Calculated properties

Calculations on TaRuSi (010) [P21/m] (5.6-Å-thick slab) with HISS+SOC yield a WF of 4.70 eV.
Calculations on SrRhSn (100) [P4/nmm] (9.0-Å-thick slab) with r2SCAN+SOC yield a WF of 3.10 eV.
With PBEsol, we obtain for orthorhombic SrNbO3 (001) (5.7-Å-thick slab) a WF of 2.63 eV.
With HSE06, we obtain for the (10-10) surface of CaAg4ZnGa2 [R-3m] (3.9 Å film) (remark: doubtful) a WF of 3.34 eV.
Calculations on TiRh5Zn2 (100) [I4/mmm] (9.8-Å-thick slab) with r2SCAN yield a WF of 4.80 eV.
With PBEsol, we obtain for Ti3RuZn2 (101) [P4/mmm] (8.8-Å-thick slab) a WF of 3.87 eV.
With r2SCAN, we obtain for the (110) surface of AgSn [I4/m] (22.5 Å film) a WF of 4.25 eV.
Calculations on MgYNiCu (110) [F-43m] (9.2-Å-thick slab) with HISS+SOC yield a WF of 2.97 eV.
Calculations on Ni3Fe (100) [P4/nmm] (3.7-Å-thick slab) with r2SCAN+rVV10 yield a WF of 4.19 eV.
With SCAN+rVV10, we obtain for V2Mo2Al3 (0001) [R-3m] (6.1-Å-thick slab) a WF of 4.40 eV.
Calculations on WCr (001) [P4/nmm] (12.0-Å-thick slab) with LDA yield a WF of 4.58 eV.
With r2SCAN+SOC, we obtain for a 2D sheet of Hf2TaS4Se2 [C2/m] (3L) a WF of 5.20 eV.
Calculations on the (100) surface of TaPd3 [Pmmn] (11.3 Å film) with HSE06 yield a WF of 4.72 eV.
With PBEsol+D3(BJ), we obtain for Sr2AuIn3 (010) [Cm] (7.3-Å-thick slab) a WF of 3.55 eV.
With PBEsol, we obtain for SrPtZn (100) [P4/nmm] (8.7-Å-thick slab) a WF of 3.19 eV.
Calculations on TiTa4Mn5 (110) [P4/mmm] (6.4-Å-thick slab) with PBEsol yield a WF of 4.73 eV.
Calculations on a thin film exposing the (100) face of TaNb2W2Mo (ca. 10 Å thick, in the ordered crystal's own setting, outermost Mo sites occupied by Al) with r2SCAN yield a WF of 3.74 eV.
Calculations on Ru2Co3Al5 (101) [P4/mmm] (11.3-Å-thick slab) with LDA yield a WF of 4.21 eV.
With SCAN+rVV10, we obtain for ordered AlP0.5As0.5 (11-20) [R-3m] (9.0-Å-thick slab) a WF of 4.79 eV.
Calculations on a (0001) film of CoNi2 (about 12 Å thick ({111} on the underlying cubic axes), with Cu for the outermost Ni) with MVS yield a WF of 4.99 eV.
With r2SCAN, we obtain for a thin film exposing the (001) face of TiPd2 (thickness ≈ 9 Å, Pt substituted for the outermost Pd) a WF of 4.94 eV.
With r2SCAN, we obtain for BaPdP (11-20) [P-6m2] (4.2-Å-thick slab) a WF of 2.67 eV.
Calculations on ZrAu2Al (110) [Fm-3m] (4.6-Å-thick slab) with HSE06 yield a WF of 4.17 eV.
Calculations on the (110) surface of Ti2InGa [P4/mmm] (8.1 Å film) with PBEsol yield a WF of 4.13 eV.